Calculated properties

Within r2SCAN+D3(BJ), CsRbYInO4 (space group P2/m) is found to have a cell volume per atom of 16.8 Å³ per atom.
Y3CoNi2 (space group P4/mmm) was studied in HSE06, where its cell volume per atom equals 20.3 Å³ per atom.
Cu2VS4 (space group P-42m) (under biaxial strain of +1.6% in the (001) plane) was studied in optB88-vdW, where its cell volume per atom equals 21.5 Å³ per atom.
Within PBEsol, MoSi (space group Pm-3m) is found to have a cell volume per atom of 13.8 Å³ per atom.
Within HSE06, In4GaP3Sb2 (space group R3m) (4 GPa) is found to have a cell volume per atom of 26.5 Å³ per atom.
MgZn5O6 (space group P-3m1) (+1% uniaxial strain parallel to [0001]) was studied in r2SCAN, where its cell volume per atom equals 9.7 Å³ per atom.
ZnSiN2 (space group R-3m) was studied in PBEsol, where its cell volume per atom equals 8.6 Å³ per atom.
Within r2SCAN+D4, Na2CdI4 (space group Cmmm) is found to have a cell volume per atom of 36.1 Å³ per atom.